Simulation summary

compound; space group; theory; remark; result
Y2NbS5; Pnma; r2SCAN+rVV10; -; "largest atomic moment 0.64 μB; magnetisation 0.07 T; size of the spin polarisation at Fermi level 100 %; lead of parallel spins over the best other order 9 meV per magnetic atom"
FeCo3Rh4Si4; Pm; r2SCAN; -; "largest atomic moment 2.67 μB; magnetisation 0.53 T; size of the spin polarisation at Fermi level 50 %; lead of parallel spins over the best other order 10 meV per magnetic atom"
ScFeC; P42/mmc; r2SCAN; -; "largest atomic moment 1.85 μB; magnetisation 0.00 T; size of the spin polarisation at Fermi level 0.00 %; lead of parallel spins over the best other order -196 meV per magnetic atom"
NbAsS5; R3m; r2SCAN+rVV10; -; "largest atomic moment 0.12 μB; magnetisation 0.00 T; size of the spin polarisation at Fermi level 5 %; lead of parallel spins over the best other order 18 meV per magnetic atom"
TaMoO; Cmc21; r2SCAN; the magnetic order is undecided; "largest atomic moment 0.34 μB; magnetisation 0.08 T; size of the spin polarisation at Fermi level 8 %; lead of parallel spins over the best other order 1 meV per magnetic atom"
YTiRuO6; P-31c; r2SCAN; -; "largest atomic moment 1.58 μB; magnetisation 0.00 T; lead of parallel spins over the best other order -14.6 meV per magnetic atom"
NiScGa2S5; P3m1; r2SCAN+rVV10; -; "largest atomic moment 0.64 μB; magnetisation 0.00 T; size of the spin polarisation at Fermi level 0.00 %; lead of parallel spins over the best other order -38 meV per magnetic atom"
TiVSn; P63/mcm; r2SCAN; -; "largest atomic moment 1.83 μB; magnetisation 0.00 T; size of the spin polarisation at Fermi level 0.00 %; lead of parallel spins over the best other order -168 meV per magnetic atom"
La3Ag3Al2; P21/m; r2SCAN; the magnetic order is undecided; "largest atomic moment 0.22 μB; size of the spin polarisation at Fermi level 11 %; lead of parallel spins over the best other order -1 meV per magnetic atom"
MgNi2Pd9Te2; P4/mmm; r2SCAN; the magnetic order is undecided; "largest atomic moment 1.31 μB; magnetisation 0.11 T; size of the spin polarisation at Fermi level 3 %"
Ag2TaNbTe5; Fmmm; r2SCAN+rVV10; the magnetic order is undecided; "largest atomic moment 0.75 μB; magnetisation 0.00 T; size of the spin polarisation at Fermi level 0.00 %"
Mo15S19; P63/m; r2SCAN; the magnetic order is undecided; "largest atomic moment 0.07 μB; magnetisation 0.01 T; size of the spin polarisation at Fermi level 17 %; lead of parallel spins over the best other order 1 meV per magnetic atom"